Formula	Space group	System	Theory	Remark	Result	experiment
Pd₅Ti₃	P4/mmm	+2.4% uniaxial strain along [100]	EAM (force field)	-	volume 16.4 Å³/atom	-
Ni₂O₇Sc₂	Fd3̄m	-	r²SCAN	-	hole conductivity effective mass (directional harmonic mean) 1.412 m_e	-
O₆SnTa₂	C2/m	-2.4% biaxial strain in the (001) plane, other dimensions held	r²SCAN	-	electron effective mass 0.93 m_e	-
Fe3As	Pm-3m	-	SOGGA	-	bulk elastic modulus 74 GPa	-
Cd₂S₃SeSn₂	P4/mmm	-	HSE	-	DOS within ~0.2 eV of E_F 0.108 states/eV per atom	-
Al₄FeMn₃	P4/mmm	-	PBEsol+DMFT	-	largest long-lived d-shell local moment in the paramagnetic state 2.107 μB; largest instantaneous d-electron local moment 2.653 μB	-
Co₂GaPd₂Sb	P6̄m2	-	MACE-MPA-0 (machine-learned potential)	without LO-TO splitting	ω_max(Γ) 239 cm⁻¹	-
InLa₂O₂	I4/mmm	+1.6% biaxial strain in the (001) plane, other dimensions held	r2SCAN+SOC	doubtful: the average over energy may be far from the value at the Fermi level itself, and can even change the other way	DOS within ~0.2 eV of E_F 0.893 states/eV per atom	-
BaBiHgNa	F4̄3m	+0.5% biaxial strain in the (111) plane	MS2	doubtful	hole conductivity effective mass (directional harmonic mean) 0.194 m_e	-
H₈N₂S₂Si₄	C2/c	-	r2SCAN+rVV10+SOC	-	volume 13.8 Å³/atom	-
CuSn₄	P3₁21	-	PET-OMat-S (machine-learned potential)	-	volume 25.1 Å³/atom	-
CdSnAs2	Amm2	-	PET-OMAD-S (machine-learned potential)	-	ΔE_f -0.04 eV atom⁻¹	CdSnAs2 (I-42d): formation enthalpy = -60.7 kJ/mol
Al₃CoTi₂	R3̄m	-	HSE	-	computed VBM–CBM gap 0.00 eV	-
Sr3Mn2FeO9	P3m1	-	MACE-MPA-0 (machine-learned potential)	-	elastic stiffness coefficient c44 79.87 GPa; Poisson's ratio (Voigt–Reuss–Hill average) 0.243; longitudinal wave speed c_L in a polycrystal 6.711 km s⁻¹; shear sound speed (polycrystalline) 3.908 km s⁻¹; Debye temperature from elastic constants 566.0 K	-
AsBrCl₂Mn₃	Pm	on the lattice of Cd3AsCl2Br	GGA-PBEsol	-	maximum local spin moment 4.423 μB	-
CdGa4Sb4Se	R3m	-0.8% biaxial strain in the (0001) plane	PET-MAD-S 1.6 (machine-learned potential)	-	strain-induced change in total energy 1.188 meV per atom; half-trace of the in-plane stress tensor (compression negative) -0.838 GPa	-
BCSc₆Si₂	C2/m	-	PET-OMat-S (machine-learned potential)	-	shear modulus (VRH average) 48.10 GPa; Young's modulus (Voigt–Reuss–Hill average) 122.4 GPa; Poisson's ratio (Voigt–Reuss–Hill average) 0.272; longitudinal wave speed c_L in a polycrystal 6.904 km s⁻¹; shear sound speed (polycrystalline) 3.861 km s⁻¹; Debye temperature from elastic constants 488.8 K	-
B₄EuMn₄	P4₂/n	-	PBE+U	-	ΔE_f -0.29 eV atom⁻¹	-
LiSmS2	P4/mmm	-	GGA-PBEsol	-	volume 20.8 Å³/atom	-
C₂₀H₈Br₂Mn₂O₈S₂	P1̄	-	r2SCAN+rVV10	-	ΔE_f -0.38 eV atom⁻¹	-
Cs₄N₈Sb₃Ta	P4̄	-	GGA-PBEsol	-	hole conductivity effective mass (directional harmonic mean) 1.152 m_e	-
Ni5Ge	Cmmm	-	GGA-PBEsol	-	ΔE_f -0.19 eV atom⁻¹	-
NaO₁₂Sr₄Ta₃	Im3̄m	-	GGA-PBEsol	doubtful	hole conductivity effective mass (directional harmonic mean) 2.578 m_e	-
BNiTa	Cmcm	at 4 GPa	BEEF-vdW	-	volume 11.1 Å³/atom	-
phosphorus trifluoride (PF₃)	Ama2	-	HSE06+D3	doubtful: two programs disagree under rev-vdW-DF2	a-axis lattice constant 8.023 Å; unit-cell edge length b 8.137 Å; c 4.472 Å	-
infinite-layer NdNiO₂	-	-	r²SCAN	-	computed VBM–CBM gap 0.00 eV	-
Hf5TaVC3	P3m1	at 4.5 GPa	r²SCAN	-	a-axis lattice constant 3.179 Å; c 17.80 Å; calculated density 12.37 g cm⁻³; mean distance to the closest neighbouring atom 2.318 Å; minimum first-shell distance around C 2.154 Å; distance from C to its farthest first-shell neighbor 2.306 Å	-
HfN₂W₃	P4mm	-	r²SCAN	-	elastic stiffness coefficient c33 545.6 GPa; elastic stiffness coefficient c44 147.4 GPa; Poisson's ratio (Voigt–Reuss–Hill average) 0.271; longitudinal wave speed c_L in a polycrystal 5.722 km s⁻¹; shear sound speed (polycrystalline) 3.206 km s⁻¹; Debye temperature from elastic constants 456.9 K	-
O₃SSn	P2₁/m	on the lattice of PbSO3	DFT-LDA	-	computed VBM–CBM gap 2.86 eV	-
Cu₅Ni₂Pd	I4/mmm	-	rev-vdW-DF2	-	ΔE_f -0.02 eV atom⁻¹	-
AgCu7	P-6m2	at 6 GPa	GGA-PBEsol	-	DOS within ~0.2 eV of E_F 0.315 states/eV per atom	-
O₆Sr₂TiZr	P4/mmm	-	TM	-	median energy of optical transitions 6.892 eV	-